Calculated properties

DFT (PBEsol) gives CuAl3 [P-3m1] an electronic density of states near the Fermi level (within about 0.2 eV) of 0.306 states/eV per atom, an average Fermi velocity of 10.85 10⁵ m/s, a Drude plasma energy ħω_p averaged over directions of 9.179 eV, an in-plane Drude plasma frequency of 8.908 eV, a ħω_p,c of 9.698 eV and a ρ_0λ averaged over transport directions of 7.352 10⁻¹⁶ Ω m².
rVV10 gives trigonal TaO2 [P-3m1, #164] an electronic density of states near the Fermi level (within about 0.2 eV) of 0.772 states/eV per atom and an average Fermi velocity of 2.899 10⁵ m/s.
TM predicts that tetragonal Pt2MgGa [P4/mmm, #123] has an electronic density of states near the Fermi level (within about 0.2 eV) of 0.258 states/eV per atom and an average Fermi velocity of 8.355 10⁵ m/s.
HISS predicts that trigonal Pt3Au2 [P-3m1, #164] has an electronic density of states near the Fermi level (within about 0.2 eV) of 0.615 states/eV per atom.
HSE06 hybrid DFT gives orthorhombic NbNi2 [Cmcm, #63] (remark: doubtful) an electronic density of states near the Fermi level (within about 0.2 eV) of 0.347 states/eV per atom, a Hill shear modulus of 82.41 GPa, a Hill-averaged Young's modulus of 219.9 GPa, a ν (Hill average) of 0.334, a speed of sound (longitudinal, polycrystalline) of 6.048 km/s and an isotropic aggregate V_S of 3.019 km/s.
r2SCAN+SOC gives TaMo5 [Cmmm] (-1% biaxial strain in the (001) plane) an electronic density of states near the Fermi level (within about 0.2 eV) of 0.464 states/eV per atom, a ΔE vs. the undeformed cell of 4.484 meV/atom and a direction-averaged in-plane stress σ_ip (positive for tension) of -4.667 GPa.
BEEF-vdW predicts that orthorhombic CaLaIn4 [Imm2, #44] has an electronic density of states near the Fermi level (within about 0.2 eV) of 0.588 states/eV per atom.
r2SCAN meta-GGA gives monoclinic WIrCuAl3 [P2/m, #10] an electronic density of states near the Fermi level (within about 0.2 eV) of 0.500 states/eV per atom, a Drude plasma energy ħω_p averaged over directions of 4.091 eV and a ρ_0λ averaged over transport directions of 15.44 10⁻¹⁶ Ω m².
r2SCAN+rVV10 gives C2Si3 [Cm] (remark: doubtful) an electronic density of states near the Fermi level (within about 0.2 eV) of 0.205 states/eV per atom.
BEEF-vdW gives monoclinic NbCdI4 [C2/m, #12] an electronic density of states near the Fermi level (within about 0.2 eV) of 0.770 states/eV per atom.
DFT (PBEsol) predicts that tetragonal ZrAl2Mn3 [P4/mmm, #123] (remark: doubtful: it relaxed to a cell whose proportions differ from the given one's by over 8%) has an electronic density of states near the Fermi level (within about 0.2 eV) of 0.943 states/eV per atom, an electron spin polarization in an energy window around E_F of -68.76 %, a Hill shear modulus of 55.03 GPa, a Hill-averaged Young's modulus of 146.0 GPa, a c11 of 166.8 GPa and a c12 of 131.4 GPa.
DFT-LDA predicts that Ga3Al2P4Bi [R3m] has an electronic density of states near the Fermi level (within about 0.2 eV) of 0.107 states/eV per atom.
HISS gives TiS [P63/mmc] (remark: doubtful: the average over energy may be far from the value at the Fermi level itself, and can even change the other way) an electronic density of states near the Fermi level (within about 0.2 eV) of 0.336 states/eV per atom.
r2SCAN meta-GGA gives ZrAgGe2 [P4/nmm] an electronic density of states near the Fermi level (within about 0.2 eV) of 0.400 states/eV per atom.
HSE06 hybrid DFT predicts that monoclinic CuAl7 [C2/m, #12] has an electronic density of states near the Fermi level (within about 0.2 eV) of 0.308 states/eV per atom.
AM05 gives orthorhombic Ti3Pt2PdGa2Al [Amm2, #38] (remark: doubtful: the average over energy may be far from the value at the Fermi level itself, and can even change the other way) an electronic density of states near the Fermi level (within about 0.2 eV) of 0.624 states/eV per atom.
optPBE-vdW gives rhombohedral Ru2CoAl4 [R-3m, #166] an electronic density of states near the Fermi level (within about 0.2 eV) of 0.534 states/eV per atom.
HSE06 hybrid DFT gives tetragonal Y2ZrZn [P4mm, #99] an electronic density of states near the Fermi level (within about 0.2 eV) of 1.090 states/eV per atom and an average Fermi velocity of 2.210 10⁵ m/s.
DFT (PBEsol) predicts that rhombohedral Na2RuBr6 [R-3, #148] has an electronic density of states near the Fermi level (within about 0.2 eV) of 0.586 states/eV per atom, an electron spin polarization in an energy window around E_F of -99.51 % and a largest local magnetic moment (spin contribution) of 1.449 μ_B.
HSE06 hybrid DFT predicts that Ba2Co3S5 [Cmmm] (remark: not the ground state) has an electronic density of states near the Fermi level (within about 0.2 eV) of 0.151 states/eV per atom, an electron spin polarization in an energy window around E_F of -20.43 % and a largest local magnetic moment (spin contribution) of 2.492 μ_B.
r2SCAN meta-GGA gives orthorhombic MoAlB4 [Immm, #71] an electronic density of states near the Fermi level (within about 0.2 eV) of 0.276 states/eV per atom, a Drude plasma energy ħω_p averaged over directions of 5.448 eV and a ρ_0λ averaged over transport directions of 11.36 10⁻¹⁶ Ω m².
optB86b-vdW predicts that monoclinic SrInGe [C2/m, #12] has an electronic density of states near the Fermi level (within about 0.2 eV) of 0.232 states/eV per atom.
revTPSS gives hexagonal Ca5Pd [P-62m, #189] an electronic density of states near the Fermi level (within about 0.2 eV) of 0.835 states/eV per atom.
DFT (PBEsol) predicts that hexagonal ZrAuIn [P6_3/mmc, #194] has an electronic density of states near the Fermi level (within about 0.2 eV) of 0.367 states/eV per atom and a total energy with respect to the F-43m structure of 52.44 meV/atom.
r2SCAN meta-GGA predicts that tetragonal Ta3Nb4 [I4/mmm, #139] (+0.75% biaxial strain in the (110) plane) has an electronic density of states near the Fermi level (within about 0.2 eV) of 1.431 states/eV per atom, a ΔE vs. the undeformed cell of 1.288 meV/atom and a direction-averaged in-plane stress σ_ip (positive for tension) of 1.245 GPa.
BEEF-vdW gives Nb3S2 [I4/mmm] an electronic density of states near the Fermi level (within about 0.2 eV) of 0.454 states/eV per atom.
DFT (PBEsol) gives hexagonal La2Pd2SnAs [P-6m2, #187] (at 2 GPa) an electronic density of states near the Fermi level (within about 0.2 eV) of 0.502 states/eV per atom.
HSE06 hybrid DFT gives rhombohedral PdAuCu2 [R3m, #160] an electronic density of states near the Fermi level (within about 0.2 eV) of 0.277 states/eV per atom and an average Fermi velocity of 10.36 10⁵ m/s.
HSE06 hybrid DFT predicts that orthorhombic In2Al2GaN4As [Imm2, #44] has an electronic density of states near the Fermi level (within about 0.2 eV) of 0.021 states/eV per atom.
SOGGA predicts that orthorhombic Ag2PbTe3 [Imm2, #44] has an electronic density of states near the Fermi level (within about 0.2 eV) of 0.377 states/eV per atom.
DFT (PBEsol) gives B2 CoFe (-2.4% biaxial strain in the (110) plane) an electronic density of states near the Fermi level (within about 0.2 eV) of 0.813 states/eV per atom, an average Fermi velocity of 3.564 10⁵ m/s, an electron spin polarization in an energy window around E_F of -61.51 %, a largest local magnetic moment (spin contribution) of 2.728 μ_B, a ΔE vs. the undeformed cell of 19.52 meV/atom and a direction-averaged in-plane stress σ_ip (positive for tension) of -12.10 GPa. As measured, unstrained CoFe (CuZn type, Pm-3m) has an ordered moment of 3 μB (for Fe, ordered state).
MS1 predicts that TiCoAl [I4mm] (-1.5% uniaxial strain along [001]) has an electronic density of states near the Fermi level (within about 0.2 eV) of 0.953 states/eV per atom, an average Fermi velocity of 2.078 10⁵ m/s, a ΔE vs. the undeformed cell of 0.929 meV/atom and a uniaxial stress σ (positive in tension) of -1.416 GPa.